Simulation summary

V3Mn2Fe [P4/mmm], Ni replacing Mn, 1/8 substitution by PBEsol => density of states within about 0.4 eV of the Fermi energy 0.986 states/eV per atom, spin polarization around the Fermi energy 14.50 %, net magnetic moment of the simulation cell (spin only) 1.921 Bohr magnetons, largest local spin magnetic moment μ_spin 0.611 Bohr magnetons
BaMoO3 [P63/mmc], neutral Mo interstitial, 40 atoms per supercell by HSE06 => density of states within about 0.4 eV of the Fermi energy 0.240 states/eV per atom
PdPtNi4B2 [Pm] by PBEsol => density of states within about 0.4 eV of the Fermi energy 0.751 states/eV per atom
Y4AlCl5 [P-1], neutral Y-site vacancy (next to 2 Al and 4 Cl), 30 atoms per supercell by LDA => density of states within about 0.4 eV of the Fermi energy 0.389 states/eV per atom
Ni6InSb [P-6m2], neutral Sb-on-Ni antisite (site 1 of 2), 24-atom cell by rMS-RPBEl => density of states within about 0.4 eV of the Fermi energy 0.741 states/eV per atom
Sc5SiS4 [I4/m], Ni replacing Si, 1/4 substitution by r²SCAN+rVV10 => density of states within about 0.4 eV of the Fermi energy 0.390 states/eV per atom
Hf4Zr4Ir4CoNi3 [P-43m] by HSE06 => density of states within about 0.4 eV of the Fermi energy 0.574 states/eV per atom, spin polarization around the Fermi energy 1.56 %, largest local spin magnetic moment μ_spin 1.912 Bohr magnetons, mixing enthalpy with respect to F-43m HfZrIrCo and F-43m HfZrIrNi 3.195 meV per atom
PdAu6Sn [P-6m2], neutral Au-site vacancy (site 2 of 2), 24 atoms per supercell by HSE06 => density of states within about 0.4 eV of the Fermi energy 0.264 states/eV per atom
Pd4Ag2Au [C2] by v2-sregTM => density of states within about 0.4 eV of the Fermi energy 0.946 states/eV per atom
ScCu4Al [F-43m], Ga replacing Al, 1/4 substitution by r²SCAN => density of states within about 0.4 eV of the Fermi energy 0.238 states/eV per atom
pyrite iridium oxide, C replacing O, 1/16 substitution by HSE06 => density of states within about 0.4 eV of the Fermi energy 0.457 states/eV per atom
Ti2RhPtGa2 [P-6m2], Nb replacing Ti, doped with 16.7% niobium by PBEsol => density of states within about 0.4 eV of the Fermi energy 0.562 states/eV per atom
Pd2Te3 [R-3m], neutral Pd interstitial, 35-atom cell by mBEEF => density of states within about 0.4 eV of the Fermi energy 0.525 states/eV per atom
HfZr3CN3 [Pm-3m], neutral N-on-C antisite, 32-atom cell by optPBE-vdW => density of states within about 0.4 eV of the Fermi energy 0.319 states/eV per atom
RuRh3Al4 [Pmmm], neutral Ru vacancy, 32-atom cell by r²SCAN => density of states within about 0.4 eV of the Fermi energy 0.243 states/eV per atom
ordered Sr0.5Ca0.5CuCl4 [I422] by PBEsol => density of states within about 0.4 eV of the Fermi energy 0.241 states/eV per atom, spin polarization around the Fermi energy -4.24 %, largest local spin magnetic moment μ_spin 0.449 Bohr magnetons, mixing enthalpy with respect to I4/mcm SrCuCl4 and I4/mcm CaCuCl4 1.648 meV per atom
BaSrGe3 [C2/c] by GAM => density of states within about 0.4 eV of the Fermi energy 0.531 states/eV per atom
C15 LaIr2 by r²SCAN+rVV10 => density of states within about 0.4 eV of the Fermi energy 0.656 states/eV per atom
Hf2Mo2C3 [P-1], neutral C vacancy (next to 3 Hf and 3 Mo), 35-atom cell by HSE06 => density of states within about 0.4 eV of the Fermi energy 0.337 states/eV per atom
SrCuGe [P-6m2], neutral He interstitial, 24 atoms per supercell by PBEsol (remark: doubtful) => density of states within about 0.4 eV of the Fermi energy 0.550 states/eV per atom
Ag3SnSe4 [I-42m], Cu replacing Ag (site 2 of 2), 1/12 substitution by HSE06 => density of states within about 0.4 eV of the Fermi energy 0.499 states/eV per atom
Ti2NiAs [P-1] by r²SCAN+SOC => density of states within about 0.4 eV of the Fermi energy 0.767 states/eV per atom
UNi4Zn [F-43m], neutral Zn-site vacancy, 24 atoms per supercell by LDA => density of states within about 0.4 eV of the Fermi energy 1.299 states/eV per atom
Y5Ge3 [P63/mcm], Li replacing Ge, doped with 8.33% lithium by OFR2 => density of states within about 0.4 eV of the Fermi energy 0.694 states/eV per atom
La3TiSb5 [P63/mcm], Mg replacing Ti, 1/4 substitution by PBEsol => density of states within about 0.4 eV of the Fermi energy 0.387 states/eV per atom
WMoCu2Al8 [P312], neutral Mo-on-Cu antisite (next to 9 Al and 3 W), 36-atom cell by r²SCAN => density of states within about 0.4 eV of the Fermi energy 0.446 states/eV per atom
V3C2Si [P63/mmc] by PBEsol => density of states within about 0.4 eV of the Fermi energy 0.677 states/eV per atom
Ta4Al2CN [P-3m1], S substituting for N, 1 in 4 by vdW-DF3-opt1 => density of states within about 0.4 eV of the Fermi energy 0.375 states/eV per atom
CaNi8 [I4/mmm], neutral O interstitial, 27 atoms per supercell by r²SCAN => density of states within about 0.4 eV of the Fermi energy 1.108 states/eV per atom, spin polarization around the Fermi energy -73.70 %, net magnetic moment of the simulation cell (spin only) 14.92 Bohr magnetons, largest local spin magnetic moment μ_spin 0.788 Bohr magnetons
Mg2La [P63/mmc], neutral La-on-Mg antisite (site 2 of 2), 36-atom cell by rMS-RPBEl => density of states within about 0.4 eV of the Fermi energy 1.059 states/eV per atom
Mg4IrRhGe2 [P-6m2], Si replacing Ge (next to 3 Ir), 1/8 substitution by EV93 (remark: doubtful) => density of states within about 0.4 eV of the Fermi energy 0.263 states/eV per atom
Ni5Al [P-62m], Hg replacing Al, 1/6 substitution by OFR2 => density of states within about 0.4 eV of the Fermi energy 1.345 states/eV per atom, spin polarization around the Fermi energy -31.90 %, net magnetic moment of the simulation cell (spin only) 7.895 Bohr magnetons, largest local spin magnetic moment μ_spin 0.319 Bohr magnetons